DFT results

| Compound | System | Functional | Remark | Result |
|---|---|---|---|---|
| rutile TiO2 with 1 Ti replaced by Pb and 2 by Ta in a supercell of 16 formula units | lowest arrangement found, stress-free, space group P1, the ideal rutile cell's axes a ≤ b | r²SCAN+rVV10 | not checked against measurements; the rutile cell can't hold a distortion that may lower it; undoped rutile TiO2 comes out much too soft; includes local shifts around the defects | mean polar displacement of Ti along a 0.014 Å; mean polar displacement of Ti along b 0.023 Å; mean polar displacement of Ti along c 0.002 Å |
| Lu-substituted rutile TiO2 with interstitial hydrogen (16-f.u. supercell, 1 Lu_Ti, 1 H_i) | lowest arrangement found, stress-free, space group P1, the ideal rutile cell's axes a ≤ b | r²SCAN+rVV10 | not checked against measurements; the rutile cell can't hold a distortion that may lower it; undoped rutile TiO2 comes out much too soft; includes local shifts around the defects | mean polar displacement of Ti along a 0.021 Å; mean polar displacement of Ti along b 0.012 Å; mean polar displacement of Ti along c 0.021 Å |
| RP-phase Sr4Ti3O10 with 1 Ca_Sr per 2 f.u. | stress-free, space group P1, the ideal Ruddlesden-Popper cell's axes a ≤ b | GGA-PBEsol | not checked against measurements; includes local shifts around the defects | mean polar displacement of Ti along a 0.009 Å; mean polar displacement of Ti along b 0.026 Å; mean polar displacement of Ti along c 0.001 Å |
| BaTiO3 perovskite with 2 N on O sites and 1 oxygen vacancy per 8 f.u. | lowest arrangement found, stress-free, space group P1, pseudocubic axes a ≤ b ≤ c | GGA-PBEsol | not checked against measurements; includes local shifts around the defects | mean polar displacement of Ti along a 0.014 Å; mean polar displacement of Ti along b 0.114 Å; mean polar displacement of Ti along c 0.095 Å |
| (K, Ta) co-doped Ruddlesden-Popper Sr4Ti3O10 (1 K on Sr sites and 1 Ta on Ti sites per 2 formula units) | lowest arrangement found, stress-free, space group C2, the ideal Ruddlesden-Popper cell's axes a ≤ b | GGA-PBEsol | not checked against measurements; includes local shifts around the defects | mean polar displacement of Ti along a 0.000 Å; mean polar displacement of Ti along b 0.000 Å; mean polar displacement of Ti along c 0.071 Å |
| rutile TiO2 with 1 Ti replaced by Dy and 1 by Ta in a supercell of 16 formula units | lowest arrangement found, stress-free, space group Cm, the ideal rutile cell's axes a ≤ b | r²SCAN+rVV10 | not checked against measurements; the rutile cell can't hold a distortion that may lower it; functionals disagree on how polar it is; undoped rutile TiO2 comes out much too soft; includes local shifts around the defects | mean polar displacement of Ti along a 0.001 Å; mean polar displacement of Ti along b 0.001 Å; mean polar displacement of Ti along c 0.043 Å |
| rutile TiO2 with 2 In for Ti and 1 O vacancy in 16 formula units | lowest arrangement found, stress-free, space group P1, the ideal rutile cell's axes a ≤ b | DFT-LDA | not checked against measurements; the rutile cell can't hold a distortion that may lower it; undoped rutile TiO2 comes out much too soft; includes local shifts around the defects | mean polar displacement of Ti along a 0.033 Å; mean polar displacement of Ti along b 0.038 Å; mean polar displacement of Ti along c 0.005 Å; ionic polarization from formal charges 8.2 μC/cm² |
| a (001) superlattice of perovskite BaTiO3 and CaTiO3 | 1 and 1 cation planes in turn, stress-free, space group Pmm2, pseudocubic axes a ≤ b | GGA-PBEsol | not checked against measurements; its symmetry isn't settled | mean polar displacement of Ti along a 0.000 Å; mean polar displacement of Ti along b 0.225 Å; mean polar displacement of Ti along c 0.000 Å |
| perovskite CaTiO3 with 1 Ti replaced by Ce in a supercell of 8 formula units | stress-free, space group P1, pseudocubic axes a ≤ b ≤ c | r²SCAN+rVV10 | not checked against measurements; includes local shifts around the defects | mean polar displacement of Ti along a 0.013 Å; mean polar displacement of Ti along b 0.077 Å; mean polar displacement of Ti along c 0.010 Å |
| perovskite BaTiO3 with 1 Bi for Ba and 1 Li for Ba in 8 formula units | lowest arrangement found, stress-free, space group P4mm, pseudocubic axes a ≤ b ≤ c | DFT-LDA | not checked against measurements; includes local shifts around the defects | mean polar displacement of Ti along a 0.000 Å; mean polar displacement of Ti along b 0.000 Å; mean polar displacement of Ti along c 0.195 Å |
| rutile TiO2 with 1 Mg for Ti and 2 Sb for Ti in 16 formula units | lowest arrangement found, stress-free, space group Cm, the ideal rutile cell's axes a ≤ b | r²SCAN+rVV10 | not checked against measurements; the rutile cell can't hold a distortion that may lower it; functionals disagree on whether it's polar; its symmetry isn't settled; undoped rutile TiO2 comes out much too soft; includes local shifts around the defects | mean polar displacement of Ti along a 0.012 Å; mean polar displacement of Ti along b 0.012 Å; mean polar displacement of Ti along c 0.000 Å |
| Nd-substituted rutile TiO2 with interstitial hydrogen (16-f.u. supercell, 1 Nd_Ti, 1 H_i) | lowest arrangement found, stress-free, space group P1, the ideal rutile cell's axes a ≤ b | r²SCAN+rVV10 | not checked against measurements; the rutile cell is partly reconstructed; the rutile cell can't hold a distortion that may lower it; undoped rutile TiO2 comes out much too soft; includes local shifts around the defects | mean polar displacement of Ti along a 0.006 Å; mean polar displacement of Ti along b 0.030 Å; mean polar displacement of Ti along c 0.033 Å |
| perovskite-phase SrTiO3 with 2 erbium substituted for titanium and 1 oxygen vacancy for every 8 formula units | lowest arrangement found, stress-free, space group P1, pseudocubic axes a ≤ b ≤ c | GGA-PBEsol | not checked against measurements; omits the quantum motion that keeps real SrTiO3 non-polar; includes local shifts around the defects | mean polar displacement of Ti along a 0.075 Å; mean polar displacement of Ti along b 0.017 Å; mean polar displacement of Ti along c 0.077 Å |
| perovskite-phase CaTiO3 with 2 erbium substituted for titanium and 1 oxygen vacancy for every 8 formula units | lowest arrangement found, stress-free, space group P1, pseudocubic axes a ≤ b ≤ c | GGA-PBEsol | not checked against measurements; includes local shifts around the defects | mean polar displacement of Ti along a 0.020 Å; mean polar displacement of Ti along b 0.087 Å; mean polar displacement of Ti along c 0.092 Å |
| Ruddlesden-Popper Sr4Ti3O10 with 2 Ca for Sr in 2 formula units | lowest arrangement found, stress-free, space group Pc, the ideal Ruddlesden-Popper cell's axes a ≤ b | r²SCAN+rVV10 | not checked against measurements; the Ruddlesden-Popper cell can't hold tilts that may lower it; includes local shifts around the defects | mean polar displacement of Ti along a 0.027 Å; mean polar displacement of Ti along b 0.027 Å; mean polar displacement of Ti along c 0.007 Å |
| perovskite BaTiO3 with 1 Ba replaced by Pb in a supercell of 8 formula units | stress-free, space group R3m, pseudocubic axes a ≤ b ≤ c | r²SCAN+rVV10 | not checked against measurements; includes local shifts around the defects | mean polar displacement of Ti along a 0.109 Å; mean polar displacement of Ti along b 0.109 Å; mean polar displacement of Ti along c 0.109 Å |